1. SrAg2Cu (R3m, #160): MACE-MPA-0 (machine-learned potential) VRH shear modulus G 15.81 GPa, Young's modulus E in the Hill approximation 41.74 GPa, c11 78.11 GPa, c12 38.53 GPa, c13 20.63 GPa, c33 49.20 GPa
2. HfPtPdAg (I-4m2): DFT-r2SCAN enthalpy of formation -0.7 eV/atom
3. BaMgAsBr (P4/nmm, #129): DFT-r2SCAN cell length a 4.769 Å, lattice parameter c 10.38 Å, crystal density 4.452 g cm⁻³, mean NN distance 2.965 Å
4. NbVMo2 (P4/mmm, #123): DFT-PBEsol average volume per atom 15 A^3/atom
5. Li4NCl (R-3m), -1% biaxial strain in the (0001) plane: rev-vdW-DF2 me* 0.40 m_0
6. Ga5AlP2As4 (R3, #146): DFT-r2SCAN (remark: without LO-TO splitting) highest-frequency Γ mode without LO–TO splitting 409 cm-1
7. Ba4SbTe2Br (I4/mmm): MS1 enthalpy of formation -1.8 eV/atom
8. LaCoC2 (Amm2): revTPSS near-Fermi-level density of states (DOS, window half-width ≈ 0.2 eV) 0.394 states/eV per atom, mean Fermi velocity ⟨vF⟩ 1.986 10⁵ m/s
9. Ba2Ag (P-3m1, #164): HISS+SOC (remark: without LO-TO splitting) highest-frequency Γ mode without LO–TO splitting 86 cm-1
10. In2Ga2NSb3 (P3m1, #156): DFT-PBEsol c33 113.3 GPa, c44 20.86 GPa, Poisson's ratio (Voigt–Reuss–Hill average) 0.312, Vickers hardness (empirical model) 3.565 GPa, isotropic aggregate VP 3.828 km/s, polycrystalline transverse sound velocity 2.002 km/s
11. AuAsO2 (P21/m), -0.8% biaxial strain in the (001) plane: DFT-PBEsol (remark: without LO-TO splitting) highest-frequency Γ mode without LO–TO splitting 639 cm-1
12. Re3N (P-6m2, #187): HISS calculated band gap 0.0 eV
13. LaYV2O8 (I-4m2, #119): PET-OMAD-S (machine-learned potential) polycrystalline transverse sound velocity 3.123 km/s, elastic-constant Debye temperature TD 430.3 K
14. IrAuCu2 (R3m, #160): DFT-HSE06 calculated band gap 0.0 eV
15. In4AlP5 (I-4m2): GFN1-xTB (tight binding) lowest ω_opt(Γ) (< 0 if imaginary) 47.44 cm-1
16. SnPbGe3Si3 (Pm), -0.8% biaxial strain in the (001) plane: DFT-r2SCAN energy relative to the unstrained structure 1.523 meV atom⁻¹, mean in-plane normal stress in the tension-positive convention -1.237 GPa
17. ordered In0.5Al0.5N (P3m1, #156), +0.75% [0001] uniaxial strain: DSH calculated Eg^dir 1.816 eV [experiment: In0.5Al0.5N (alloy, wurtzite, P63mc): optical gap 2.56 eV (film, sputtered on sapphire, degenerate n-type 10^20-10^21 cm-3, Burstein-Moss shifted)]
18. ordered GaP0.8Sb0.2 (Imm2, #44): DFT-HSE06 lowest ω_opt(Γ) (< 0 if imaginary) 64.42 cm-1
19. ordered Si0.5Ge0.5 (R-3m, #166), (11-20) biaxial strain, ε = +2%: GFN1-xTB (tight binding) energy relative to the unstrained structure 8.517 meV atom⁻¹, mean in-plane normal stress in the tension-positive convention 2.886 GPa
20. Zr4Fe2Pd2Bi3Sb (C2): DFT-PBEsol average volume per atom 20 A^3/atom
21. SiGe4C (P3m1, #156): DFT (LDA) near-Fermi-level density of states (DOS, window half-width ≈ 0.2 eV) 0.101 states/eV per atom, VRH shear modulus G 63.42 GPa, Young's modulus E in the Hill approximation 155.9 GPa, c11 175.0 GPa, c12 57.04 GPa, c13 42.87 GPa
22. Cs2TeCl4IBr (I4mm, #107): r2SCAN+D3(BJ)-ATM enthalpy of formation -1.5 eV/atom
23. ordered ZnSn0.5Si0.5Sb0.5P1.5 (P1, #1): DFT-PBEsol average volume per atom 22 A^3/atom
24. ZrSn2S3Se3 (P3m1, #156): EV93 me* 0.54 m_0
25. CaZnSi2N4 (I-4, #82): B3PW91 calculated band gap 4.5 eV
26. MgCd2WN4 (I-42m, #121), at the lattice parameters of MgZn2WN4: DFT-r2SCAN mean NN distance 1.926 Å, mean bond length between the Cd site and its 4 nearest neighbours 2.116 Å
27. RuCd2 (P4/mmm, #123), at the lattice parameters of RuIn2: DFT-r2SCAN lowest ω_opt(Γ) (< 0 if imaginary) 71.46 cm-1
28. Sn7Ge3Pb2 (P3m1): PET-MAD-S 1.6 (machine-learned potential) K0 43 GPa
29. ordered Sn0.5Si0.25Ge0.25O2 (I-4m2, #119): SevenNet-0 (machine-learned potential) (remark: without LO-TO splitting) highest-frequency Γ mode without LO–TO splitting 927 cm-1
30. In5As4Sb (R3m), -0.75% uniaxial strain along [11-20]: DFT-PBEsol average volume per atom 29 A^3/atom
31. ReMn2Ga (Fm-3m, #225): DFT-HSE06 (remark: doubtful: the cells may be in different spin or electronic states, so their differences needn't come from the stated change) average volume per atom 12 A^3/atom
32. Ag7Sn (Fm-3m, #225): DFT-PBEsol near-Fermi-level density of states (DOS, window half-width ≈ 0.2 eV) 0.250 states/eV per atom